Calculated properties

[RPBE on rescaled r2SCAN geometries] Cu [Fm-3m], cleavage through a sheet of Nb on Cu sites in the (111) plane, 4.52 Nb per nm² or 1 per 4 primitive cells of the plane, neutral cell, cut between atomic planes 2.06 Å apart (remark: the same calculation in r2SCAN missed its lab check): change in relaxed work of separation per Nb atom (bulk-to-surface segregation energy, negative if embrittling) = 0.20 eV, relative shift of the relaxed separation work from the pure-crystal value = 6.0 %
[r2SCAN+rVV10] Y-substituted rutile TiO2 (8-f.u. supercell, 2 Y_Ti, 1 oxygen vacancy), lowest arrangement found, (101) film clamped to the lattice of SnO2, space group P1, the ideal rutile cell's axes (remark: this method missed its lab check; r2SCAN+rVV10 missed a lab check of how strain shifts anatase's soft mode; undoped rutile TiO2 comes out much too soft): wavenumber of the soft transverse optical phonon polarised along a = 220 cm-1, soft-mode frequency along the b axis = 220 cm-1, soft-mode frequency along the c axis = 123 cm-1, relative contribution of the soft mode to the lattice dielectric constant along a = 0.12, relative weight of the soft mode in the phonon part of the permittivity (E ∥ b) = 0.13, ratio of the soft-mode dielectric strength to the ionic permittivity along c = 0.27